DFT results

HSE06 on r2SCAN geometries run on amorphous InGaZnO4 quenched at 3 K/ps, O atom (bonded to 1 In, 1 Ga and 2 Zn; 3.37 Å from the defect) at an O vacancy (charge 0; the missing O was bonded to 1 In, 1 Ga and 2 Zn; nearest metals Zn at 1.7 Å, Ga at 1.8 Å, Zn at 2.3 Å, In at 2.4 Å and Zn at 2.9 Å) (remark: such values missed their lab check; a learned potential made the glass) finished: nuclear quadrupole coupling constant C_Q of ¹⁷O = 1.91 MHz
LAK on r2SCAN geometries run on In-Ga-Zn oxide (amorphous, 3:1:2 metal atomic ratio), O atom (bonded to 1 Ga and 3 Zn; to 1 Ga and 2 Zn without the defect; 3.96 Å from the defect) at an O vacancy (charge +2; the missing O was bonded to 1 In and 3 Zn; nearest metals Zn at 2.2 Å, In at 2.3 Å, Zn at 2.5 Å, Zn at 2.5 Å and Zn at 3.4 Å) (remark: such values missed their lab check; a learned potential made the glass) finished: nuclear quadrupole coupling constant C_Q of ¹⁷O = 4.92 MHz
HSE06 on r2SCAN geometries run on a-In-Zn-O (cation ratio In:Zn = 1:3), O atom (bonded to 1 In and 3 Zn; 3.01 Å from the defect) at an O vacancy holding two H (charge +2; as one H on metal and a hydroxyl; the missing O was bonded to 2 In and 2 Zn; nearest metals Zn at 1.8 Å, Zn at 2.3 Å, In at 2.5 Å, In at 2.6 Å and Zn at 2.8 Å) (remark: such values missed their lab check; a learned potential made the glass; the sign means little, as η is near 1) finished: nuclear quadrupole coupling constant C_Q of ¹⁷O = -2.21 MHz
r²SCAN run on In-Ga-Zn oxide (amorphous, 1:2:1 metal atomic ratio), O atom (bonded to 2 Ga and 1 Zn; 3.30 Å from the defect) at interstitial H (charge +1; as a hydroxyl; nearest metals Ga at 2.3 Å, Zn at 2.4 Å, Ga at 2.5 Å, Zn at 2.7 Å and Ga at 2.9 Å) (remark: such values missed their lab check; a learned potential made the glass) finished: nuclear quadrupole coupling constant C_Q of ¹⁷O = 5.52 MHz, electric field gradient asymmetry parameter = 0.29
HSE06 on r2SCAN geometries run on In-Ga-Zn oxide (amorphous, 2:3:1 metal atomic ratio), O atom (bonded to 1 In, 2 Ga and 1 Zn at 1.86 to 2.49 Å), no defects, quench #1 (remark: such values missed their lab check; a learned potential made the glass) finished: nuclear quadrupole coupling constant C_Q of ¹⁷O = 3.30 MHz
HSE06 on r2SCAN geometries run on a-In-Ga-O (cation ratio In:Ga = 1:1), O atom (neighbours Ga at 1.90 Å (which has 4 O), Ga at 2.01 Å (5 O), Ga at 2.08 Å (6 O), In at 2.25 Å (6 O); 3.87 Å from the defect) at interstitial H (charge -1; as H on metal; nearest metals In at 1.9 Å, In at 2.3 Å, In at 2.7 Å, In at 3.2 Å and Ga at 3.4 Å) (remark: such values missed their lab check; a learned potential made the glass; usually not the lowest form at this charge; the sign means little, as η is near 1) finished: nuclear quadrupole coupling constant C_Q of ¹⁷O = 2.81 MHz, electric field gradient asymmetry parameter = 0.93
r²SCAN run on amorphous In-Ga-Zn oxide (In:Ga:Zn = 2:1:1), O atom (of a hydroxyl; neighbours In at 2.16 Å (which has 5 O), In at 2.22 Å (6 O); H at 0.980 Å; 0.98 Å from the defect) at interstitial H (charge +1; as a hydroxyl; nearest metals Zn at 2.5 Å, In at 2.6 Å, In at 2.7 Å, In at 2.9 Å and In at 3.2 Å) (remark: such values missed their lab check; a learned potential made the glass) finished: nuclear quadrupole coupling constant C_Q of ¹⁷O = -5.47 MHz, electric field gradient asymmetry parameter = 0.36
r²SCAN run on In-Ga-Zn oxide (amorphous, 4:1:1 metal atomic ratio), O atom (bonded to 2 In and 1 Ga; 1.66 Å from the defect) at interstitial H (charge +1; as a hydroxyl; nearest metals In at 2.7 Å, Ga at 2.7 Å, In at 2.7 Å, In at 2.8 Å and In at 2.9 Å) (remark: such values missed their lab check; a learned potential made the glass) finished: nuclear quadrupole coupling constant C_Q of ¹⁷O = 2.84 MHz, electric field gradient asymmetry parameter = 0.89
HSE06 on r2SCAN geometries run on In-Ga-Zn oxide (amorphous, 1:1:4 metal atomic ratio), O atom (bonded to 4 Zn; 3.14 Å from the defect) at an O vacancy holding one H (charge -1; as H on metal; the missing O was bonded to 4 Zn; nearest metals Zn at 1.5 Å, Zn at 1.7 Å, In at 2.1 Å, Zn at 2.7 Å and Zn at 3.3 Å) (remark: such values missed their lab check; a learned potential made the glass; it may ionize in a larger cell; metals trap two of the electrons, and in HSE06 such forms are almost never as stable as charge +1) finished: nuclear quadrupole coupling constant C_Q of ¹⁷O = -2.44 MHz
HSE06 on r2SCAN geometries run on In-Ga-Zn oxide (amorphous, 10:1:1 metal atomic ratio), O atom (bonded to 4 In; 2.85 Å from the defect) at interstitial H (charge -1; as H on metal; nearest metals In at 1.9 Å, In at 2.2 Å, In at 2.5 Å, In at 3.4 Å and In at 3.6 Å) (remark: such values missed their lab check; a learned potential made the glass; usually not the lowest form at this charge; includes a lasting rearrangement of the glass) finished: nuclear quadrupole coupling constant C_Q of ¹⁷O = 2.80 MHz
HSE06 on r2SCAN geometries run on amorphous In-Ga oxide (In:Ga = 3:1), O atom (bonded to 4 In; 3.75 Å from the defect) at an O vacancy holding two H (charge 0; as two H on metals; the missing O was bonded to 1 In and 2 Ga; nearest metals Ga at 1.8 Å, In at 2.2 Å, Ga at 2.5 Å, Ga at 2.9 Å and Ga at 3.5 Å) (remark: such values missed their lab check; a learned potential made the glass) finished: nuclear quadrupole coupling constant C_Q of ¹⁷O = 3.84 MHz
HSE06 on r2SCAN geometries run on In-Ga-Zn oxide (amorphous, 2:1:3 metal atomic ratio), O atom (bonded to 1 In and 3 Zn; 3.96 Å from the defect) at interstitial H (charge -1; as a hydroxyl; nearest metals Zn at 2.5 Å, Zn at 2.6 Å, In at 2.7 Å, In at 2.9 Å and Zn at 2.9 Å) (remark: such values missed their lab check; a learned potential made the glass; it may ionize in a larger cell; metals trap two of the electrons, and in HSE06 such forms are almost never as stable as charge +1) finished: nuclear quadrupole coupling constant C_Q of ¹⁷O = -2.35 MHz
LAK on r2SCAN geometries run on amorphous Ga-Zn oxide (Ga:Zn = 1:2), O atom (bonded to 4 Zn at 1.94 to 2.19 Å), defect-free, quenched sample 2 (remark: such values missed their lab check; a learned potential made the glass; the sign means little, as η is near 1) finished: nuclear quadrupole coupling constant C_Q of ¹⁷O = 2.81 MHz
LAK on r2SCAN geometries run on In-Ga-Zn oxide (amorphous, 1:3:2 metal atomic ratio), O atom (bonded to 1 In, 1 Ga and 2 Zn; 2.93 Å from the defect) at an O vacancy holding one H (charge -1; as H on metal; the missing O was bonded to 1 In, 1 Ga and 1 Zn; nearest metals Zn at 1.5 Å, Ga at 1.6 Å, In at 2.4 Å, Ga at 3.1 Å and Zn at 3.3 Å) (remark: such values missed their lab check; a learned potential made the glass; the structure isn't a minimum in HSE06; metals trap two of the electrons, and in HSE06 such forms are almost never as stable as charge +1) finished: nuclear quadrupole coupling constant C_Q of ¹⁷O = -2.19 MHz
HSE06 on r2SCAN geometries run on In-Ga-Zn oxide (amorphous, 1:1:2 metal atomic ratio), O atom (bonded to 1 Ga and 2 Zn; 3.11 Å from the defect) at an O vacancy (charge 0; the missing O was bonded to 1 In, 1 Ga and 2 Zn; nearest metals Zn at 1.8 Å, Ga at 2.1 Å, In at 2.5 Å, Zn at 2.6 Å and Zn at 2.9 Å) (remark: such values missed their lab check; a learned potential made the glass) finished: nuclear quadrupole coupling constant C_Q of ¹⁷O = 4.61 MHz
HSE06 on r2SCAN geometries run on amorphous In2O3, O atom (bonded to 3 In; 3.87 Å from the defect) at interstitial H (charge +1; as a hydroxyl; nearest metals In at 2.9 Å, In at 2.9 Å, In at 2.9 Å, In at 3.1 Å and In at 3.1 Å) (remark: such values missed their lab check; a learned potential made the glass; the sign means little, as η is near 1) finished: nuclear quadrupole coupling constant C_Q of ¹⁷O = -4.90 MHz
r²SCAN run on In-Ga-Zn oxide (amorphous, 3:1:1 metal atomic ratio), O atom (bonded to 3 In and 1 Ga; 2.49 Å from the defect) at an O vacancy (charge +2; the missing O was bonded to 3 In; nearest metals In at 2.2 Å, In at 2.2 Å, In at 2.7 Å, In at 3.4 Å and In at 3.6 Å) (remark: such values missed their lab check; a learned potential made the glass; includes a lasting rearrangement of the glass) finished: nuclear quadrupole coupling constant C_Q of ¹⁷O = -1.64 MHz, electric field gradient asymmetry parameter = 0.41
HSE06 on r2SCAN geometries run on In-Ga-Zn oxide (amorphous, 5:1:3 metal atomic ratio), O atom (bonded to 3 In at 2.03 to 2.17 Å), no defects, quench #4 (remark: such values missed their lab check; a learned potential made the glass) finished: nuclear quadrupole coupling constant C_Q of ¹⁷O = 4.95 MHz
HSE06 on r2SCAN geometries run on amorphous In-Zn oxide (In:Zn = 2:1), O atom (bonded to 2 In and 1 Zn; 3.81 Å from the defect) at an O vacancy holding two H (charge 0; as two H on metals; the missing O was bonded to 2 In and 2 Zn; nearest metals In at 2.1 Å, Zn at 2.2 Å, Zn at 2.3 Å, In at 2.3 Å and Zn at 3.3 Å) (remark: such values missed their lab check; a learned potential made the glass) finished: nuclear quadrupole coupling constant C_Q of ¹⁷O = 4.56 MHz
r²SCAN run on a-Ga-Zn-O (cation ratio Ga:Zn = 5:1), O atom (bonded to 2 Ga and 1 Zn; 3.11 Å from the defect) at interstitial H (charge -1; as H on metal; nearest metals Zn at 1.7 Å, Ga at 1.7 Å, Zn at 3.1 Å, Ga at 3.2 Å and Zn at 3.2 Å) (remark: such values missed their lab check; a learned potential made the glass; usually not the lowest form at this charge; includes a lasting rearrangement of the glass) finished: nuclear quadrupole coupling constant C_Q of ¹⁷O = 4.76 MHz, electric field gradient asymmetry parameter = 0.39
r²SCAN run on In-Ga-Zn oxide (amorphous, 3:2:1 metal atomic ratio), O atom (bonded to 1 In, 2 Ga and 1 Zn; 2.13 Å from the defect) at interstitial H (charge -1; as H on metal; nearest metals In at 1.7 Å, In at 2.0 Å, Ga at 2.6 Å, Ga at 2.7 Å and Ga at 3.5 Å) (remark: such values missed their lab check; a learned potential made the glass; usually not the lowest form at this charge) finished: nuclear quadrupole coupling constant C_Q of ¹⁷O = -3.47 MHz, electric field gradient asymmetry parameter = 0.82
HSE06 on r2SCAN geometries run on a-In-Ga-O (cation ratio In:Ga = 1:2), O atom (neighbours Ga at 1.90 Å (which has 5 O), In at 2.04 Å (6 O), In at 2.07 Å (5 O); 3.62 Å from the defect) at an O vacancy (charge 0; the missing O was bonded to 1 In and 2 Ga; nearest metals Ga at 1.4 Å, Ga at 2.0 Å, In at 2.1 Å, Ga at 3.4 Å and Ga at 3.4 Å) (remark: such values missed their lab check; a learned potential made the glass) finished: nuclear quadrupole coupling constant C_Q of ¹⁷O = 4.36 MHz, electric field gradient asymmetry parameter = 0.47
r²SCAN run on a-In-Zn-O (cation ratio In:Zn = 1:2), O atom (bonded to 3 In and 1 Zn; 3.84 Å from the defect) at interstitial H (charge +1; as a hydroxyl; nearest metals Zn at 2.5 Å, Zn at 2.6 Å, In at 2.6 Å, In at 2.6 Å and Zn at 2.8 Å) (remark: such values missed their lab check; a learned potential made the glass) finished: nuclear quadrupole coupling constant C_Q of ¹⁷O = 2.67 MHz, electric field gradient asymmetry parameter = 0.87
HSE06 on r2SCAN geometries run on amorphous In-Zn oxide (In:Zn = 5:1), O atom (neighbours In at 2.14 Å (which has 5 O), In at 2.18 Å (5 O), In at 2.28 Å (6 O), In at 2.33 Å (6 O); 2.43 Å from the defect) at interstitial H (charge -1; as H on metal; nearest metals In at 1.9 Å, In at 1.9 Å, In at 2.1 Å, In at 3.0 Å and In at 3.2 Å) (remark: such values missed their lab check; a learned potential made the glass; usually not the lowest form at this charge) finished: nuclear quadrupole coupling constant C_Q of ¹⁷O = 2.54 MHz, electric field gradient asymmetry parameter = 0.30
r2SCAN with semicore states run on In-Ga-Zn oxide (amorphous, 5:1:6 metal atomic ratio), O atom (bonded to 4 Zn at 1.90 to 2.03 Å), no defects, quench #2 (remark: such values missed their lab check; a learned potential made the glass) finished: nuclear quadrupole coupling constant C_Q of ¹⁷O = -3.54 MHz
HSE06 on r2SCAN geometries run on In-Ga-Zn oxide (amorphous, 2:2:1 metal atomic ratio), O atom (bonded to 2 Ga and 1 Zn; 2.99 Å from the defect) at interstitial H (charge -1; as H on metal; nearest metals In at 1.8 Å, Ga at 1.9 Å, Zn at 3.3 Å, In at 3.4 Å and In at 3.4 Å) (remark: such values missed their lab check; a learned potential made the glass; usually not the lowest form at this charge; includes a lasting rearrangement of the glass) finished: nuclear quadrupole coupling constant C_Q of ¹⁷O = 5.51 MHz
HSE06 on r2SCAN geometries run on amorphous In-Ga oxide (In:Ga = 2:1), O atom (bonded to 4 In; 2.72 Å from the defect) at an O vacancy holding two H (charge +2; as one H on metal and a hydroxyl; the missing O was bonded to 4 In; nearest metals In at 2.1 Å, In at 2.2 Å, In at 2.3 Å, In at 2.6 Å and In at 3.6 Å) (remark: such values missed their lab check; a learned potential made the glass) finished: nuclear quadrupole coupling constant C_Q of ¹⁷O = -3.27 MHz
LAK on r2SCAN geometries run on a-In-Ga-O (cation ratio In:Ga = 1:5), O atom (bonded to 2 In and 2 Ga; 2.83 Å from the defect) at an O vacancy (charge 0; the missing O was bonded to 1 In and 2 Ga; nearest metals In at 1.5 Å, Ga at 1.8 Å, Ga at 2.5 Å, Ga at 3.4 Å and Ga at 3.7 Å) (remark: such values missed their lab check; a learned potential made the glass) finished: nuclear quadrupole coupling constant C_Q of ¹⁷O = -2.61 MHz
LAK on r2SCAN geometries run on amorphous Ga-Zn oxide (Ga:Zn = 1:1), O atom (bonded to 2 Ga and 1 Zn; 2.98 Å from the defect) at an O vacancy (charge 0; the missing O was bonded to 1 Ga and 2 Zn; nearest metals Ga at 1.4 Å, Zn at 1.6 Å, Zn at 2.2 Å, Ga at 3.1 Å and Ga at 3.5 Å) (remark: such values missed their lab check; a learned potential made the glass) finished: nuclear quadrupole coupling constant C_Q of ¹⁷O = 4.47 MHz